PBEsol run on Ni4LuP2 [P42/mnm], relaxed using the r2SCAN functional finished: ballistic conductance per area (across the (001) plane) = 0.536 ×10¹⁵ S/m², ballistic conductance per area (across the (100) plane) = 0.386 ×10¹⁵ S/m², ballistic conductance per area (across the (110) plane) = 0.406 ×10¹⁵ S/m², ballistic conductance per area (across the (101) plane) = 0.515 ×10¹⁵ S/m², ballistic conductance per area (across the (111) plane) = 0.499 ×10¹⁵ S/m²
HSE06 run on Rh2CaB2 [Fddd], crystal structure from r²SCAN, cell edges a, b, c in order of increasing length finished: ballistic conductance per area (across the (111) plane) = 0.163 ×10¹⁵ S/m²
PBEsol run on ScCu2 [I4/mmm] (remark: not checked against measurements) finished: ballistic conductance per area (across the (001) plane) = 0.489 ×10¹⁵ S/m², ballistic conductance per area (across the (100) plane) = 0.559 ×10¹⁵ S/m², ballistic conductance per area (across the (110) plane) = 0.599 ×10¹⁵ S/m², ballistic conductance per area (across the (101) plane) = 0.563 ×10¹⁵ S/m², ballistic conductance per area (across the (111) plane) = 0.592 ×10¹⁵ S/m², ballistic conductance per area (mean over all planes) = 0.559 ×10¹⁵ S/m²
r2SCAN+SOC run on TiNiSi-type RuScSi, relaxed using the r2SCAN functional, b the shortest axis and c the longest finished: ballistic conductance per area (across the (001) plane) = 0.514 ×10¹⁵ S/m², ballistic conductance per area (across the (100) plane) = 0.371 ×10¹⁵ S/m², ballistic conductance per area (across the (010) plane) = 0.657 ×10¹⁵ S/m², ballistic conductance per area (across the (110) plane) = 0.590 ×10¹⁵ S/m², ballistic conductance per area (across the (101) plane) = 0.465 ×10¹⁵ S/m², ballistic conductance per area (across the (011) plane) = 0.642 ×10¹⁵ S/m²
r2SCAN+SOC run on Ca7Ni4Sn13 [P4/m], r2SCAN structure finished: ballistic conductance per area (across the (001) plane) = 0.354 ×10¹⁵ S/m², ballistic conductance per area (across the (100) plane) = 0.173 ×10¹⁵ S/m², ballistic conductance per area (across the (110) plane) = 0.171 ×10¹⁵ S/m², ballistic conductance per area (across the (101) plane) = 0.339 ×10¹⁵ S/m², ballistic conductance per area (across the (111) plane) = 0.326 ×10¹⁵ S/m²
LAK run on Ru2LaSi2 [I4/mmm], relaxed using the r2SCAN functional finished: ballistic conductance per area (across the (001) plane) = 0.615 ×10¹⁵ S/m², ballistic conductance per area (across the (100) plane) = 0.360 ×10¹⁵ S/m², ballistic conductance per area (across the (110) plane) = 0.375 ×10¹⁵ S/m², ballistic conductance per area (across the (101) plane) = 0.411 ×10¹⁵ S/m², ballistic conductance per area (across the (111) plane) = 0.381 ×10¹⁵ S/m²
PBEsol run on Ru2LaAs2 [I4/mmm], relaxed using the r2SCAN functional finished: ballistic conductance per area (across the (001) plane) = 0.685 ×10¹⁵ S/m², ballistic conductance per area (across the (100) plane) = 0.382 ×10¹⁵ S/m², ballistic conductance per area (across the (110) plane) = 0.365 ×10¹⁵ S/m², ballistic conductance per area (across the (101) plane) = 0.445 ×10¹⁵ S/m², ballistic conductance per area (across the (111) plane) = 0.409 ×10¹⁵ S/m²
r2SCAN run on RhMg2 [I4/mmm] (remark: not checked against measurements) finished: ballistic conductance per area (across the (001) plane) = 0.643 ×10¹⁵ S/m², ballistic conductance per area (across the (100) plane) = 0.560 ×10¹⁵ S/m², ballistic conductance per area (across the (110) plane) = 0.494 ×10¹⁵ S/m², ballistic conductance per area (across the (101) plane) = 0.552 ×10¹⁵ S/m², ballistic conductance per area (across the (111) plane) = 0.514 ×10¹⁵ S/m², ballistic conductance per area (mean over all planes) = 0.570 ×10¹⁵ S/m²
r2SCAN run on GaCaGe [P63/mmc], relaxed using the r2SCAN functional finished: ballistic conductance per area (across the (0001) plane) = 0.223 ×10¹⁵ S/m², ballistic conductance per area (across the (10-10) plane) = 0.129 ×10¹⁵ S/m², ballistic conductance per area (across the (11-20) plane) = 0.125 ×10¹⁵ S/m², ballistic conductance per area (across the (10-11) plane) = 0.137 ×10¹⁵ S/m²
LAK run on fcc Al (remark: not checked against measurements) finished: ballistic conductance per area (across the (001) plane) = 1.44 ×10¹⁵ S/m², ballistic conductance per area (across the (110) plane) = 1.34 ×10¹⁵ S/m², ballistic conductance per area (across the (111) plane) = 1.37 ×10¹⁵ S/m², ballistic conductance per area (mean over all planes) = 1.38 ×10¹⁵ S/m²
LAK run on Sr2GeN2 [Cmce], r2SCAN structure, axes a < b < c (remark: its Fermi surface is small, so slight doping could change this greatly) finished: ballistic conductance per area (across the (111) plane) = 0.0313 ×10¹⁵ S/m²
HSE06 run on PdNbSi [Pnma], relaxed using the r2SCAN functional, b the shortest axis and c the longest finished: ballistic conductance per area (across the (111) plane) = 0.376 ×10¹⁵ S/m²
LAK run on NbVP [Pnma], r2SCAN structure, axes b < a < c finished: ballistic conductance per area (across the (001) plane) = 0.574 ×10¹⁵ S/m², ballistic conductance per area (across the (100) plane) = 0.721 ×10¹⁵ S/m², ballistic conductance per area (across the (010) plane) = 0.629 ×10¹⁵ S/m², ballistic conductance per area (across the (110) plane) = 0.652 ×10¹⁵ S/m², ballistic conductance per area (across the (101) plane) = 0.664 ×10¹⁵ S/m², ballistic conductance per area (across the (011) plane) = 0.621 ×10¹⁵ S/m²
PBEsol run on Cr2Ta [P63/mmc], relaxed using the r2SCAN functional finished: ballistic conductance per area (across the (0001) plane) = 0.651 ×10¹⁵ S/m², ballistic conductance per area (across the (10-10) plane) = 0.497 ×10¹⁵ S/m², ballistic conductance per area (across the (11-20) plane) = 0.513 ×10¹⁵ S/m², ballistic conductance per area (across the (10-11) plane) = 0.533 ×10¹⁵ S/m²
r2SCAN+SOC run on Ga2NiSc [Cmcm], DFT-r2SCAN optimised structure, a0 < c0 < b0 finished: ballistic conductance per area (across the (001) plane) = 0.384 ×10¹⁵ S/m², ballistic conductance per area (across the (100) plane) = 0.580 ×10¹⁵ S/m², ballistic conductance per area (across the (010) plane) = 0.399 ×10¹⁵ S/m², ballistic conductance per area (across the (110) plane) = 0.563 ×10¹⁵ S/m², ballistic conductance per area (across the (101) plane) = 0.544 ×10¹⁵ S/m², ballistic conductance per area (across the (011) plane) = 0.433 ×10¹⁵ S/m²
HSE06 run on L12 AuCu3 [Pm-3m], relaxed using the r2SCAN functional finished: ballistic conductance per area (across the (001) plane) = 0.751 ×10¹⁵ S/m², ballistic conductance per area (across the (110) plane) = 0.810 ×10¹⁵ S/m², ballistic conductance per area (across the (111) plane) = 0.818 ×10¹⁵ S/m²